Compound & Space group & Case & Functional & Remark & Result \\
\hline
ordered Hf0.5Zr0.5GeO4 & No. 119 & biaxially strained by -3% in the (100) plane & r²SCAN & - & calculated smallest direct gap 5.556 eV \\
CuIn3Sr2 & No. 8 & - & LDA & - & density of states within about 0.2 eV of the Fermi level 0.572 states/eV per atom \\
Mg3N6NbTa2 & No. 12 & - & TM & doubtful: it includes the strain energy of another functional's geometry & energy of mixing from MgTaN2 and MgNbN2 in the R-3m structure -4.443 meV/atom \\
sphalerite-type cadmium selenide & - & [110] axis strained uniaxially by +1.5% & bond-order (force field) & - & lowest optical phonon at the zone centre (negative if imaginary) 224.8 cm⁻¹ \\